DFT results

The band of the antisymmetric deformation of CH3 bonded to N (mixed with the umbrella of CH3 bonded to N; 12 modes per cell) at the reacting site after the step Si-H* + Hf(NMe2)4 → Si-Hf(NMe2)3* + HNMe2 on 4H-SiC(0001) slab with one H adsorbed on every first-layer Si atom (simulation cell of 1.0 nm²) was studied in rev-vdW-DF2 (remark: not checked against measurements; the product may have lower forms), where its surface-normal component of the infrared intensity per cell equals 18 km/mol.

the gas-phase dissociation Ti(OMe)3(SMe)⁺ → Ti(OMe)3 + SMe⁺ (rearranged) was studied in ωB97M-V//ωB97X-D3(BJ) (remark: not checked against measurements), where its ΔE_diss(0 K) equals 2.79 eV.